First-principles data

1. ZrTi3Sb4 [R3]: r²SCAN density of states at the Fermi level with spin-orbit coupling 0.51 per eV per atom